Calculations on the reaction O-H* + SiMe2(NMe2)2 → O-SiMe2(NMe2)* + HNMe2 (first ligand exchange) on α-cristobalite SiO2(101) with 4.9 single silanols per nm² (1.63 nm² cell) with ωB97M-V//r2SCAN+rVV10 with a CCSD(T) cluster correction (remark: not checked against measurements; includes a rearrangement after desorption; the by-product is still bonded) yield a desorption energy of the gaseous product of -0.50 eV.
With rev-vdW-DF2//r2SCAN+rVV10, we obtain for the reaction PH3(g) + Cl* → PH2* + HCl(g) (exchange with a surface group; the two bonds swap partners) at a surface Ge atom next to Ge on Si(001)-(2×1)-Cl surface (cell cross-section 2.36 nm² parallel to the surface) (remark: not checked against measurements; includes a rearrangement after desorption) a desorption energy of the gaseous product of -0.31 eV.
Calculations on the etch step *OH + *OH → *O + H2O(g) (H2O forming from OH and a neighbouring OH; once the site has reacted with 2 HBr) on clean (1̄11) facet of m-ZrO₂ (simulation cell with a 1.33 nm² cross-section parallel to the surface) with ωB97M-V//r2SCAN+rVV10 (remark: not checked against measurements; a better way to the gas may need less) yield a desorption energy of the gaseous product of 1.82 eV.
With RPBE//r2SCAN+rVV10, we obtain for the reaction H* + H* → H2(g) (recombinative desorption; both atoms leave one Ge atom) with both atoms from the first of two neighbouring top atoms that aren't dimerised (GeH-H and GeH-H) on hydrogen-covered germanium (001)-2×1 surface with its in-plane lattice parameter changed by −1.5% (cell cross-section 2.48 nm² parallel to the surface) (remark: not checked against measurements; includes a rearrangement after desorption) a desorption energy of the gaseous product of -0.42 eV.
Calculations on the etch step *Ru + *Br → RuBr(g) (the Ru is an adatom, and takes Br from the terrace) on Ru(0001) with a terrace Br coverage of 1.0 nm⁻² (simulation cell with a 1.01 nm² cross-section parallel to the surface) with r2SCAN+rVV10 (remark: not checked against measurements; a structure isn't fully relaxed; the open-shell product is less sure) yield a desorption energy of the gaseous product of 5.38 eV.
Calculations on the reaction O-H* + MoF6 → O-MoF5* + HF (first ligand exchange) on hydroxylated (1̄11) surface of monoclinic HfO₂, bearing 2.3 terminal and 2.3 bridging OH groups per square nanometre (cell cross-section 1.31 nm² parallel to the surface) with HSE06-D3(BJ)//r2SCAN+rVV10 (remark: not checked against measurements; includes a rearrangement after desorption; other bonds change too) yield a desorption energy of the gaseous product of -0.41 eV.
Calculations on the etch step *Al + *OH + HBr(g) → *Al-Br + H2O(g) (HBr turning OH into H2O) on hydroxylated α-Al2O3(1-102), with 4.1 terminal OH and 4.1 bridging OH per nm² (1.22 nm² cell) with ωB97M-V//r2SCAN+rVV10 (remark: not checked against measurements; a better way to the gas may need less) yield a desorption energy of the gaseous product of 1.52 eV.
With r2SCAN+rVV10, we obtain for the reaction AsH3(g) + Cl* → AsH2* + HCl(g) (exchange with a surface group; the two bonds swap partners) at a surface Si atom on Cl-saturated Si(001)-(2×1) surface (calculated in a cell of 2.36 square nanometers) (remark: not checked against measurements; includes a rearrangement after desorption) a desorption energy of the gaseous product of -0.17 eV.
Calculations on the etch step *MoOCl2 + *Cl → MoOCl3(g) (the Mo is an adatom, and takes Cl from the terrace) on Mo(110) with a terrace Cl coverage of 5.4 nm⁻² (simulation cell with a 1.12 nm² cross-section parallel to the surface) with rev-vdW-DF2//r2SCAN+rVV10 (remark: not checked against measurements; a structure isn't fully relaxed; the open-shell product is less sure) yield a desorption energy of the gaseous product of 4.42 eV.